{"compound": "amorphous InGaZnO_x (In/Ga/Zn molar ratio 2/1/1)", "system": "O atom (neighbours In at 2.07 Å (which has 5 O), In at 2.12 Å (6 O), In at 2.15 Å (6 O)), quenched sample no. 1, free of defects, convolved with a 1 eV broadening function, energies calibrated on the observed peak of ZnO", "method": "r²SCAN with half a core hole", "remark": "such values missed their lab check; a learned potential made the glass", "X-ray absorption onset E_onset at the O K edge (0.25 Mb criterion) [eV]": 530.79, "center of gravity of the O K-edge absorption from 528 to 548 eV [eV]": 538.48, "O K-edge XAS peak position (1st of 5 peaks) [eV]": 532.9, "energy position of oxygen K-edge XANES peak 2 of 5 [eV]": 537.1, "E_peak (O K-edge absorption, peak 3 of 5) [eV]": 539.5, "O K-edge XANES peak energy (peak 4 of 5) [eV]": 542.8}
{"compound": "clean (-111) face of HfO2 in the monoclinic phase", "system": "Zn atom (bonded to 2 C, and to 2 O of the surface) of intact adsorbed ZnEt2, adsorption density 0.76 nm⁻²", "method": "HSE06 ΔSCF on r²SCAN+rVV10 geometries", "remark": "its lab check passed, but had no case like this; its calibration, in a metal, may not carry over", "Zn 2p3/2 XPS binding energy referred to the vacuum level of the surface before adsorption and calibrated to a single measured peak [eV]": 1026.39}
{"compound": "neutral H atom interacting with a neutral Ru atom in vacuum", "system": "energies in the center-of-mass system, classical scattering by the repulsive branch of the lowest state identified", "method": "scalar-relativistic MP2", "remark": "not checked against measurements", "momentum transfer cross-section σ_mt at a collision energy of 100 eV [Å²]": 1.04, "momentum transfer cross-section σ_mt at a collision energy of 300 eV [Å²]": 0.512, "momentum transfer cross-section σ_mt at a collision energy of 1000 eV [Å²]": 0.179, "momentum transfer cross-section σ_mt at a collision energy of 3000 eV [Å²]": 0.0566}
{"compound": "amorphous InGaZnO_x (In/Ga/Zn molar ratio 3/2/1)", "system": "In atom (bonded to 4 O and 1 H; to 5 O without the defect; 1.89 Å from the defect) at interstitial H (charge -1; as H on metal; nearest metals Zn at 1.8 Å, In at 1.9 Å, Ga at 2.9 Å, Zn at 3.1 Å and In at 3.1 Å)", "method": "LAK on r²SCAN geometries", "remark": "such values missed their lab check, which had only other elements; a learned potential made the glass; usually not the lowest form at this charge", "¹¹⁵In quadrupolar coupling constant C_Q [MHz]": 250}
{"compound": "GaN(11-20) (clean surface)", "system": "reaction SiH2Cl2(g) → SiH2Cl* + Cl* (dissociative adsorption; SiH2Cl goes to the N atom and Cl to the Ga atom) at two bonded surface atoms (bare Ga and bare N), computational cell spanning 1.14 nm^2", "method": "r²SCAN+rVV10", "remark": "charges from the smooth valence density", "total Bader charge of the atoms that came from the gas (with the products adsorbed) [e]": 0.18}
{"compound": "amorphous In-Ga-Zn oxide (In:Ga:Zn = 1:3:6)", "system": "In atom (with a share of the trapped electrons; neighbours O at 2.14, 2.20, 2.27 and 2.35 Å; nearest metal Zn at 2.58 Å; 3.4 Å from the defect) at an O vacancy holding one H (charge -1; as H on metal; the missing O was bonded to 1 In, 1 Ga and 1 Zn; nearest metals Ga at 2.1 Å, Zn at 2.3 Å, Zn at 3.1 Å, In at 3.4 Å and Zn at 3.5 Å)", "method": "LAK ΔSCF on r²SCAN geometries", "remark": "not checked against measurements; a learned potential made the glass; it may ionize in a larger cell; metals trap two of the electrons, and in HSE06 such forms are almost never as stable as charge +1; without the cell's charged background, about 0.2 eV higher per unit of positive charge", "core-electron binding energy shift ΔCEBE of In 3d from the In mean in the defect-free film [eV]": -0.91}
{"compound": "otherwise H-covered diamond(001)-2×1", "system": "reaction CH3* → CH2* + H* (decomposition of an adsorbed fragment; the group's H moves to a surface C atom that is bonded to its site) at the two atoms of one dimer (C-CH3 and bare C), 1.01 nm² cell", "method": "ωB97M-V//r²SCAN+rVV10", "remark": "r2SCAN+rVV10 missed its lab check on barriers", "E_a [eV]": 1.69, "reverse activation energy [eV]": 1.97}
{"compound": "Mo (110), bare", "system": "reaction MoO2Cl2 → MoO2Cl2* (between the inhibitors) at a full inhibitor layer of hexafluoroacetylacetone (enol) (bound by Hhfac → C5HO2F6* + ½ H2; 2.6 per nm²), 1.54 nm² periodic slab, gas held at 10 Pa", "method": "transition-state theory on rev-vdW-DF2//r²SCAN+rVV10", "remark": "not checked against measurements; from a constrained structure, not a true saddle; the inhibitors move aside, over an unknown barrier; the top may be a constrained point on the way into the layer; with estimated vibrations", "log10 of the net turnover frequency in s⁻¹ at 250 °C, neglecting competing reactions": -10.8, "log10 of the net turnover frequency in s⁻¹ at 400 °C, neglecting competing reactions": -8.5, "log10 of the net turnover frequency in s⁻¹ at 550 °C, neglecting competing reactions": -7.0}
{"compound": "substrate-free ultrathin film of anatase-type TiO2 (parent space group I41/amd, (100) orientation, 8 cation layers)", "system": "(2×1) surface cell of 72 Å², 4 HCl adsorbed per side", "method": "one-shot HSE06 on r²SCAN+rVV10 orbitals and geometries", "remark": "not checked against measurements; sensitive to the arrangement of H", "ΔIP vs. bare film (bulk VBM reference, mean of both surfaces) [eV]": 1.06}
{"compound": "amorphous In-Ga-Zn oxide (In:Ga:Zn = 1:1:2)", "system": "O atom (bonded to 1 Ga and 3 Zn; 3.35 Å from the defect) at an O vacancy holding one H (charge +1; as H on metal; the missing O was bonded to 1 In and 2 Zn; nearest metals Zn at 1.8 Å, In at 2.0 Å, Zn at 2.8 Å, Zn at 2.9 Å and Zn at 3.0 Å)", "method": "DFT (r2SCAN)", "remark": "not checked against measurements; a learned potential made the glass; without the cell's charged background, about 0.2 eV higher per unit of positive charge; with the core hole its sign may differ", "initial-state O 1s core-level binding energy shift relative to the O average in the defect-free film [eV]": 0.43, "initial-state O 1s core-level shift (CLS) from the same atom's binding energy in the pristine structure [eV]": -0.01}
{"compound": "tetragonal P4mm PbTiO3(001) ferroelectric capacitor with V(001) electrodes under short-circuit boundary conditions", "system": "16 cation planes thick, ending in TiO2 below and PbO above, bcc V strained to fit the film, abrupt single-domain model, polarized toward the top interface", "method": "PBEsol with a finer k-mesh on r²SCAN+rVV10 geometries", "remark": "the same calculation in HSE06 missed its lab check; the electrode is strained by up to 7.9%; carriers spilled into the film in r2SCAN+rVV10, so barriers and fields reflect a pinned band edge, not the interface", "electron barrier Φ_e at the interface with negative bound polarization charge [eV]": 0.00, "electron Schottky barrier height with polarization pointing toward the interface [eV]": 0.08, "hole injection barrier at the electrode from which the polarization points away [eV]": 1.72, "Schottky barrier for holes Φ_Bp (P toward the contact) [eV]": 1.64}
{"compound": "LaAu2Si2", "space_group": "I4/mmm", "system": "after r2SCAN structural relaxation", "method": "r²SCAN + spin-orbit coupling", "resistivity–mean free path product for transport along a, constant-λ approximation [×10⁻¹⁶ Ω m²]": 18.3, "ρλ along the c axis at constant λ [×10⁻¹⁶ Ω m²]": 16.0, "ρλ (constant λ, from direction-averaged σ) [×10⁻¹⁶ Ω m²]": 17.4}